Calculated properties

Compound & Space group & Case & Theory & Relative coherence contribution to the lattice thermal conductivity at 300 K (BTE, r2SCAN, one element's mass changed) [%] & Four-phonon scattering fraction for heat-carrying modes at 300 K from the Boltzmann transport equation with r2SCAN and an altered atomic mass for one element [%] & Phonon mean free path at 50% cumulative lattice thermal conductivity at 300 K (BTE, r2SCAN, one element's mass changed) [nm] & r2SCAN phonon thermal conductivity in the a direction at 300 K from Boltzmann transport theory with one element's mass artificially altered [W/(m·K)] & b-axis lattice thermal conductivity at 300 K (BTE, r2SCAN) with the atomic mass of one element changed [W/(m·K)] & κ$_{L}$ along c at 300 K (r2SCAN BTE, mass of one atomic species changed) [W/(m·K)] \\
\hline
pyrochlore lutetium stannate & - & temperature: 300, mass of: Lu, mass: 44.0 & Boltzmann equation in r2SCAN, with Lu's mass set to 44 & 18.05 & 8.7 & 56.1 & 4.07 & 4.07 & 4.07 \\
hafnium(IV) sulfide (HfS$_{2}$) & Pnma, No. 62 & temperature: 300, mass of: Hf, mass: 47.9 & Boltzmann equation in r2SCAN, with Hf's mass set to 47.9 & 15.00 & 14.0 & 5.4 & 4.30 & 3.23 & 2.47 \\
Zn2Sn2AsP3 & C2 & temperature: 300, mass of: Zn, mass: 215.5 & Boltzmann equation in r2SCAN, with Zn's mass set to 215.5 & 0.31 & 8.2 & 424.2 & 13.63 & 12.62 & 13.56 \\
Cd5TeS4 & I-4 & temperature: 300, mass of: Te, mass: 32.1 & Boltzmann equation in r2SCAN, with Te's mass set to 32.1 & 1.49 & 29.3 & 190.9 & 8.93 & 8.93 & 7.74 \\
β-NaFeO2-type cadmium germanium nitride & - & temperature: 300, mass of: Cd, mass: 65.4 & Boltzmann equation in r2SCAN, with Cd's mass set to 65.4 & 1.00 & 4.0 & 333.4 & 30.21 & 33.88 & 35.01 \\
chalcopyrite MgSnAs$_{2}$ & - & temperature: 300, mass of: Mg, mass: 112.4 & Boltzmann equation in r2SCAN, with Mg's mass set to 112.4 & 1.10 & 11.9 & 256.8 & 11.98 & 11.98 & 13.05 \\
NaGaSi2O6 & C2/c & temperature: 300, mass of: Na, mass: 4.0 & Boltzmann equation in r2SCAN, with Na's mass set to 4 & 5.18 & 6.8 & 40.8 & 7.98 & 7.87 & 13.42 \\
calcite-type gallium orthoborate & R-3c, No. 167 & temperature: 300, mass of: Ga, mass: 27.0 & Boltzmann equation in r2SCAN, with Ga's mass set to 27 & 1.98 & 3.9 & 27.8 & 27.87 & 27.87 & 28.49 \\
wurtzite-stannite Cu2ZnGeS4 & Pmn21 & temperature: 300, mass of: Ge, mass: 28.0 & Boltzmann equation in r2SCAN, with Ge's mass set to 28 & 2.03 & 12.7 & 214.9 & 8.23 & 7.21 & 8.87 \\
Al$_{2}$Si$_{2}$O$_{7}$ & C2/c, No. 15 & temperature: 300, mass of: Al, mass: 300.0 & Boltzmann equation in r2SCAN, with Al's mass set to 300 & 1.31 & 4.4 & 253.7 & 15.19 & 16.67 & 17.99 \\
rhombohedral KZn4Sb3O12 & R3 & temperature: 300, mass of: K, mass: 156.0 & Boltzmann equation in r2SCAN, with K's mass set to 156 & 7.84 & 7.9 & 44.1 & 3.20 & 3.20 & 3.46 \\
Er4O4S3 & Amm2 & temperature: 300, mass of: O, mass: 32.0 & Boltzmann equation in r2SCAN, with O's mass set to 32 & 3.85 & 4.9 & 27.9 & 7.02 & 8.51 & 3.25 \\
LuSe$_{2}$ & C2/m, No. 12 & temperature: 300, mass of: Lu, mass: 45.0 & Boltzmann equation in r2SCAN, with Lu's mass set to 45 & 2.44 & 11.2 & 18.7 & 2.09 & 7.04 & 6.38 \\
Nd3GaO6 & Cmc21 & temperature: 300, mass of: O, mass: 64.0 & Boltzmann equation in r2SCAN, with O's mass set to 64 & 12.00 & 6.0 & 25.1 & 2.91 & 2.48 & 3.55 \\
ZnBe$_{3}$Te$_{4}$ & R3m, No. 160 & temperature: 300, mass of: Te, mass: 32.1 & Boltzmann equation in r2SCAN, with Te's mass set to 32.1 & 0.75 & 9.0 & 101.4 & 28.65 & 28.65 & 10.92 \\
Zn2AlO2N & Cmc21 & temperature: 300, grain: 20, mass of: Al, mass: 65.4 & Boltzmann equation in r2SCAN, with Al's mass set to 65.4 & 1.00 & 7.0 & 211.1 & 27.63 & 31.52 & 33.25 \\
dilithium cyanamide (Li$_{2}$CN$_{2}$) & I4/mmm, No. 139 & temperature: 300, grain: 20, mass of: Li, mass: 20.0 & Boltzmann equation in r2SCAN, with Li's mass set to 20 & 1.87 & 33.8 & 17.9 & 12.88 & 12.88 & 10.34 \\
Sr$_{2}$Sc$_{2}$O$_{5}$ & Ima2, No. 46 & temperature: 300, mass of: Sr, mass: 137.3 & Boltzmann equation in r2SCAN, with Sr's mass set to 137.3 & 16.32 & 11.0 & 39.4 & 2.85 & 3.09 & 3.41 \\
MgCdBe$_{2}$Se$_{4}$ & I-42m, No. 121 & temperature: 300, mass of: Be, mass: 65.4 & Boltzmann equation in r2SCAN+rVV10, with Be's mass set to 65.4 & 1.55 & 10.7 & 72.3 & 8.60 & 8.60 & 6.58 \\
PrZnSbO & P4/nmm, No. 129 & temperature: 300, mass of: Zn, mass: 140.0 & Boltzmann equation in r2SCAN+rVV10, with Zn's mass set to 140 & 3.45 & 12.7 & 9.1 & 3.90 & 3.90 & 1.81 \\
Cu$_{2}$CdSiSeS$_{3}$ & Cm, No. 8 & temperature: 300, mass of: Cd, mass: 65.4 & Boltzmann equation in r2SCAN, with Cd's mass set to 65.4 & 2.89 & 14.3 & 127.1 & 4.51 & 4.12 & 3.89 \\
CaBi$_{2}$Se$_{4}$ & R-3m, No. 166 & temperature: 300, mass of: Bi, mass: 121.8 & Boltzmann equation in r2SCAN+rVV10, with Bi's mass set to 121.8 & 5.06 & 8.2 & 22.4 & 3.66 & 3.66 & 0.98 \\
chalcopyrite magnesium silicon arsenide & - & temperature: 300, mass of: Mg, mass: 112.4 & Boltzmann equation in r2SCAN, with Mg's mass set to 112.4 & 0.96 & 8.5 & 250.9 & 10.76 & 10.76 & 9.61 \\
Lu$_{2}$WO$_{6}$ & P4$_{2}$/mnm, No. 136 & temperature: 300, mass of: W, mass: 127.6 & Boltzmann equation in r2SCAN, with W's mass set to 127.6 & 4.12 & 8.6 & 47.6 & 10.20 & 10.20 & 11.08 \\
HgZnS2 & P-4m2 & temperature: 300, mass of: S, mass: 79.0 & Boltzmann equation in r2SCAN+rVV10, with S's mass set to 79 & 6.00 & 32.0 & 8.6 & 2.16 & 2.16 & 1.04 \\
MgBe$_{2}$Se$_{3}$ & Cc, No. 9 & temperature: 300, mass of: Be, mass: 65.4 & Boltzmann equation in r2SCAN+rVV10, with Be's mass set to 65.4 & 1.63 & 7.0 & 98.5 & 12.18 & 11.97 & 12.13 \\
ZnGaAsS & R3m, No. 160 & temperature: 300, mass of: Ga, mass: 27.0 & Boltzmann equation in r2SCAN+rVV10, with Ga's mass set to 27 & 0.00 & 12.0 & 224.6 & 23.01 & 23.01 & 21.27 \\
MgB4 & Pnma & temperature: 300, mass of: Mg, mass: 6.0 & Boltzmann equation in r2SCAN, with Mg's mass set to 6 & 2.45 & 9.1 & 98.5 & 24.77 & 37.00 & 26.22 \\
AlSiS & R-3m, No. 166 & temperature: 300, mass of: S, mass: 79.0 & Boltzmann equation in r2SCAN+D4, with S's mass set to 79 & 0.23 & 6.3 & 89.2 & 39.74 & 39.74 & 2.30 \\
BaTe$_{3}$O$_{8}$ & C2/c, No. 15 & temperature: 300, mass of: Ba, mass: 87.6 & Boltzmann equation in r2SCAN, with Ba's mass set to 87.6 & 8.28 & 5.9 & 30.1 & 2.94 & 2.22 & 4.79 \\
spinel Y$_{2}$MgTe$_{4}$ & - & temperature: 300, mass of: Mg, mass: 112.0 & Boltzmann equation in r2SCAN, with Mg's mass set to 112 & 4.05 & 11.5 & 97.1 & 3.09 & 3.09 & 3.09 \\
LaZnSbO & P4/nmm & temperature: 300, mass of: Zn, mass: 107.9 & Boltzmann equation in r2SCAN, with Zn's mass set to 107.9 & 3.49 & 13.6 & 16.0 & 4.24 & 4.24 & 1.34 \\